{"formula": "Mg₂SiGeO₆", "sg": "Cm", "case": "sheared by +2.25% between the [010] and [100] axes", "xc": "PET-MAD-S 1.6 (machine-learned potential)", "energy relative to the unstrained cell [meV/atom]": 0.208, "shear stress [GPa]": 0.312}
{"formula": "zinc-blende mercury telluride", "case": "-0.8% uniaxial strain parallel to [110]", "xc": "Stillinger-Weber (force field)", "energy relative to the unstrained cell [meV/atom]": 0.276, "uniaxial stress, positive in tension [GPa]": -0.324}